First-principles data

| crystal | symmetry | system | method | remark | result |
|---|---|---|---|---|---|
| CuAsSe$_{2}$ | - | (100) surface slab, ~8 Å thick, indexed on the ordered crystal's axes, outermost As replaced by P | HSE | - | conduction band minimum below the vacuum level 4.67 eV |
| Al$_{3}$Ni$_{3}$PtRu | Amm2, orthorhombic | - | HSE | - | computed electronic band gap 0.00 eV |
| Pt$_{3}$NiNb$_{8}$ | I4mm, tetragonal | - | r²SCAN | - | transverse wave speed c$_{T}$ in a polycrystalline solid 2.285 km/s; Debye temperature derived from elastic moduli 299.2 K |
| Al8AsSb7 | P3m1 | Ge substituting for Al (site 6 of 8), 1 in 32 | GGA-PBEsol | doubtful: the moment doesn't fit the electron count, so bands are partly filled on this k-mesh | net μ$_{spin}$ per cell 0.556 Bohr magnetons; largest single-site spin moment (m$_{max}$) 0.070 Bohr magnetons |
| SnB$_{2}$O$_{3}$F$_{2}$ | P31m, trigonal | - | rVV10 | without LO-TO splitting | top zone-centre optical mode 945 cm⁻¹ |
| SnInTi$_{4}$C$_{2}$ | P-6m2, hexagonal | (11-20)-oriented surface, film thickness 6.2 Å | LDA | doubtful: it includes the strain energy of another functional's geometry | E$_{surf}$ 2.47 J/m² |
| Cu$_{2}$Au$_{4}$Ba$_{3}$ | C2/m, monoclinic | - | PET-OMAD-S (machine-learned potential) | - | cell volume per atom 26.1 Å³ per atom |
| AlWTa$_{2}$ | P4/mmm, tetragonal | neutral Ta$_{Al}$, 32-atom supercell, referenced to the pure elements | GGA-PBEsol | - | E$_{form}$ 0.44 eV |
| Al$_{8}$Rh$_{2}$Ir | P1, triclinic | - | HSE | - | density of electronic states g(E) within roughly 0.4 eV on either side of the Fermi level 0.266 states/eV per atom |
| PbCdZn6Se8 | P-42m | neutral Zn vacancy (site 2 of 3), 32-atom cell | r²SCAN | - | average outward displacement of the defect's nearest neighbors -0.059 Å; max. displacement of host atoms 0.253 Å |
| Ti2V11 | R-3m | neutral Ti vacancy, 52-atom cell | GGA-PBEsol | - | density of electronic states g(E) within roughly 0.4 eV on either side of the Fermi level 1.312 states/eV per atom |
| SrTcO3 | C2/m | - | HSE | - | shortest interatomic contact 1.811 Å |